With HSE, we obtain for Mg₇TiO₉ (I4/mcm, No. 140) a total magnetic moment per atom of 0.0 μB/atom.

With r²SCAN, we obtain for Cs₂PdS (Cmcm, No. 63) a total magnetic moment per atom of 0.0 μB/atom.

With r2SCAN+rVV10, we obtain for Hf₂Si₃Se (Cmcm, No. 63) a density of 8.46 g/cm³, an energy above the convex hull of competing phases of 1 meV atom⁻¹, a cohesive energy Ec of 5.95 eV per atom and a DOS(EF) of 0.16 per eV per atom.

Calculations on AlF₄ (I4₁/amd, No. 141) with r²SCAN yield a density of 3.03 g/cm³, an energy above the convex hull of competing phases of 13 meV atom⁻¹ and a cohesive energy Ec of 4.50 eV per atom.

Calculations on La2Pt6Ga (C2/m) with r²SCAN yield a total magnetic moment per atom of 0.0 μB/atom.

With r²SCAN, we obtain for the (0001) surface of Ta6Au5C4 (R-3m) a r2SCAN E_ads(H₂O, molecular) of -0.23 eV.

Calculations on Sc₃Mg₆ReAu₈Sn₉ (Imm2, No. 44) with r²SCAN yield a total magnetic moment per atom of 0.0 μB/atom.

Calculations on HfTaN₃ (R3c, No. 161) with r²SCAN yield a density of 11.09 g/cm³, an energy above the convex hull of competing phases of 39 meV atom⁻¹ and a cohesive energy Ec of 7.25 eV per atom.